Computed values

According to HSE12s, MoWRh6Al4 (space group I4/mmm) has a cell volume per atom of 13.3 Å^3/atom. At the HSE12s level, a neutral missing La atom (site 2 of 2) in La6CO5 (space group C2/m) (36-atom supercell) shows an electronic density of states near the Fermi level (within about 0.4 eV) of 0.269 states/eV per atom. At the r2SCAN+D3(BJ) level, Cl incorporated on the S sublattice (site 1 of 3) in PdNb2S6 (space group C2/m) (x_Cl = 5.56%) shows a cell length a of 11.86 Å, a b lattice parameter of 3.288 Å, a unit cell dimension c of 9.908 Å, a mean dopant–neighbour distance over the 3 closest atoms of 2.546 Å and a relative change in mean atomic volume of 0.608 %. According to HSE, a neutral Pt-on-Si antisite in PtGaSi (space group P4/nmm) (24-atom cell, chemical potentials of the pure elements) (remark: doubtful: it includes the strain energy of another functional's geometry) has a defect formation enthalpy ΔHf of 0.84 eV. According to LDA, a freestanding sheet of GeSb2Se4 (space group R3m) (layer count 1) has a cleaving energy of 0.35 J/m². At the GGA-PBEsol level, the (110) surface of Sc5RhPd4 (space group P4/mmm) (9.2 Å film) shows an E_vac − EF of 3.72 eV. At the r2SCAN+rVV10 level, Nb5Si3 (space group Fmmm) shows an electronic density of states near the Fermi level (within about 0.4 eV) of 0.389 states/eV per atom. According to r2SCAN+D3(BJ), a neutral W-on-Ti antisite in Ti2WMoS8 (space group Imm2) (24-atom supercell) (remark: doubtful: the average over energy may be far from the value at the Fermi level itself, and can even change the other way) has an electronic density of states near the Fermi level (within about 0.4 eV) of 0.315 states/eV per atom.